film of face-centered cubic Ag (111) on rhombohedral GaF3 (0001), coincidence cell 2 by r2SCAN+rVV10 (remark: this method failed a lab check: work of separation) → work of interfacial separation 0.824 J m-2
X2-Y2SiO5 (C2/c) by r2SCAN meta-GGA → mass density 4.43 g cm⁻³, formation energy with respect to competing phases -36 meV per atom, cohesive energy per atom 7.04 eV per atom; vs measured: density = 4.54 g/cm³
P42/mnm SnO2(110) on Cmcm CaSO4(100) by r2SCAN+rVV10 → work of interfacial separation 0.462 J m-2, minimum atom–atom distance between film and substrate 2.31 Å, interfacial dipole shift 0.671 eV
film of hexagonal Hf (10-11) on cubic BaSnO3 (110) by r2SCAN+rVV10 (remark: this method failed a lab check: work of separation) → work of interfacial separation 4.45 J m-2
Cd on top of InP (110) by r2SCAN with HSE06 band edges (remark: this method failed a lab check: a barrier's change between two contacts on one III–V crystal; this method failed a lab check: a barrier's change between two nitrides or other such compounds on Si or Ge) → electron barrier height 0.550 eV, hole barrier height 0.786 eV
tetragonal InGaAs2 (100) [zincblende (110)] with a tetragonal PbTiO3 (100) overlayer by r2SCAN+rVV10 with HSE06 band edges → band offset VBM(PbTiO3) − VBM(InGaAs2) -1.45 eV, band offset CBM(PbTiO3) − CBM(InGaAs2) 0.843 eV
V (110)/corundum-type Al2O3 (0001) by r2SCAN+rVV10 with HSE06 band edges → electron barrier height 3.89 eV
Ni(001) on ZrO2(001) (tetragonal zirconia structure) by r2SCAN+rVV10 → interfacial distance 1.57 Å
α-B6O (0001) with a hexagonal WS2 (0001) overlayer by r2SCAN+rVV10 with HSE06 band edges → band offset VBM(WS2) − VBM(B6O) 2.07 eV, band offset CBM(WS2) − CBM(B6O) 0.772 eV
junction between Cd0.25Mg0.75S0.8125Se0.1875 and InxAl1−xP (x = 0.1875) on a (110) GaAs0.8125P0.1875 substrate by HSE06+SOC (remark: this method failed a lab check: barrier for electrons) → band offset CBM(In0.1875Al0.8125P) − CBM(Cd0.25Mg0.75S0.8125Se0.1875) -0.0666 eV
hexagonal GaN (11-20) with a hexagonal InN (10-10) overlayer by r2SCAN+rVV10 with HSE06 band edges → band offset VBM(InN) − VBM(GaN) 0.653 eV, band offset CBM(InN) − CBM(GaN) -1.86 eV; vs measured: the interface of GaN with InN: conduction band offset = 2.22 eV (GaN's edge is the higher, film, from measured valence offset and band gaps, XPS plus band gaps); the interface of GaN with InN (wurtzite): valence band offset = 1.05 eV (InN's edge is the higher, film, after rough correction for strain-induced piezoelectric fields, XPS)
film of hexagonal YGa2 (10-11) on perovskite KTaO3 (110), coincidence cell 2 by r2SCAN+rVV10 (remark: this method failed a lab check: work of separation) → work of interfacial separation 1.31 J m-2
P-3m1 PtSe2(0001) on P63mc GaN(10-10), fit 3 by r2SCAN+rVV10 with HSE06 band edges (remark: this method failed a lab check: a barrier's change between two metals on one substrate) → electron barrier height 1.68 eV, hole barrier height 1.52 eV
ScHfOsAl (F-43m) by r2SCAN meta-GGA → shear modulus 78 GPa, Young's modulus E 201 GPa
hexagonal AlN (10-10) with a tetragonal SnO2 (100) overlayer by r2SCAN+rVV10 with HSE06 band edges → band offset VBM(SnO2) − VBM(AlN) -0.583 eV, band offset CBM(SnO2) − CBM(AlN) -3.37 eV
trigonal Te (10-10) with a monoclinic Ta2O5 (100) overlayer by r2SCAN+rVV10 with HSE06 band edges → band offset VBM(Ta2O5) − VBM(Te) -3.85 eV, band offset CBM(Ta2O5) − CBM(Te) 0.422 eV
film of orthorhombic Co2Si (101) on orthorhombic LaScO3 (100) by r2SCAN+rVV10 → minimum atom–atom distance between film and substrate 1.74 Å, interfacial dipole shift 1.65 eV
rhombohedral Y6WO12 (10-11) with a rhombohedral CaCO3 (10-14) overlayer by r2SCAN+rVV10 with HSE06 band edges → band offset VBM(CaCO3) − VBM(Y6WO12) -0.238 eV, band offset CBM(CaCO3) − CBM(Y6WO12) 2.48 eV
Fm-3m CdF2(111) on C2/c PrNbO4(22-1) by r2SCAN+rVV10 → work of interfacial separation 1.92 J m-2, minimum atom–atom distance between film and substrate 2.31 Å, interfacial dipole shift -0.111 eV
ferroelectric orthorhombic HfO2 (110) with a pyrochlore Lu2Sn2O7 (110) overlayer by r2SCAN+rVV10 with HSE06 band edges → band offset VBM(Lu2Sn2O7) − VBM(HfO2) -0.459 eV, band offset CBM(Lu2Sn2O7) − CBM(HfO2) -2.05 eV
film of trigonal AlPO4 (0001) on rhombohedral Y6WO12 (10-11) by r2SCAN+rVV10 → work of interfacial separation 2.49 J m-2, minimum atom–atom distance between film and substrate 1.73 Å, interfacial dipole shift 0.160 eV
P-3m1 CaI2(0001) on P63mc MgTe(10-10) by r2SCAN+rVV10 with HSE06 band edges → band offset VBM(CaI2) − VBM(MgTe) -1.32 eV, band offset CBM(CaI2) − CBM(MgTe) -0.158 eV
Ba3TiO4(O2) (R3c) by G0W0 with spin-orbit coupling → calculated energy gap 6.2 eV
(114) BeGa2SnP4 surface (I-4) by r2SCAN meta-GGA → surface energy 1.1 J m-2
In0.5Al0.125Ga0.375As/In0.625Ga0.375P on InP(001) by HSE06+SOC → band offset CBM(In0.625Ga0.375P) − CBM(In0.5Al0.125Ga0.375As) 0.284 eV, band offset VBM(In0.5Al0.125Ga0.375As) − VBM(In0.625Ga0.375P) 0.225 eV, calculated band gap of In0.5Al0.125Ga0.375As 0.825 eV, calculated band gap of In0.625Ga0.375P 1.33 eV
HfTi2W (F-43m) by r2SCAN meta-GGA → shear modulus 33 GPa, Young's modulus E 92 GPa
tetragonal FePt (100) contact to tetragonal HfO2 (001) by r2SCAN+rVV10 with HSE06 band edges (remark: this method failed a lab check: a barrier's change between two metals on one substrate) → electron barrier height 1.61 eV, hole barrier height 4.70 eV
film of bcc Cs (100) on cubic CaS (100) by r2SCAN+rVV10 → minimum atom–atom distance between film and substrate 3.65 Å, interfacial dipole shift -0.179 eV
In0.5625Ga0.4375As/In0.3125Al0.6875As on In0.375Al0.625As(001) by HSE06+SOC → band offset CBM(In0.3125Al0.6875As) − CBM(In0.5625Ga0.4375As) 0.813 eV, band offset VBM(In0.5625Ga0.4375As) − VBM(In0.3125Al0.6875As) 0.396 eV, calculated band gap of In0.5625Ga0.4375As 0.625 eV, calculated band gap of In0.3125Al0.6875As 1.83 eV
F-43m ZnS(110) on P43212 ZnP2(001) by r2SCAN+rVV10 with HSE06 band edges → band offset VBM(ZnS) − VBM(ZnP2) -0.964 eV, band offset CBM(ZnS) − CBM(ZnP2) 0.315 eV
trigonal SrSb2O6 (10-12) with a monoclinic HfZrO4 (001) [ferroelectric hafnia (100)] overlayer by r2SCAN+rVV10 with HSE06 band edges → band offset VBM(HfZrO4) − VBM(SrSb2O6) 0.520 eV, band offset CBM(HfZrO4) − CBM(SrSb2O6) 1.38 eV
MnFeB2 (Pmc21) by r2SCAN meta-GGA → mass density 6.61 g cm⁻³, formation energy with respect to competing phases 18 meV per atom, cohesive energy per atom 5.44 eV per atom, total DOS at the Fermi energy 0.47 per eV per atom